First-principles data

Calculations on MoWS4 (P-3m1) with SCAN (remark: doubtful: it includes the strain energy of another functional's geometry) yield a ΔHf of -0.90 eV/atom.